Simulation summary

Within r2SCAN molecular dynamics, the recoil ejection of Cl from the surface of initially bare Si(100), with buckled dimers (p(2×2)), then modified (added Cl: 8.5 per nm²) (kick along the outward normal to the Cl atom, which has 1 Cl-Si bond to the surface and is outermost, 1.18 nm² cell at 0 K) (remark: not checked against measurements) is found to have an est. post-escape outward K.E. of Cl3Si (recoil energy 5.229 eV) of 0.34 eV, an est. post-escape outward K.E. of Cl3Si (recoil energy 6.067 eV) of 0.48 eV and an est. post-escape outward K.E. of Cl3Si (recoil energy 6.401 eV) of 0.41 eV.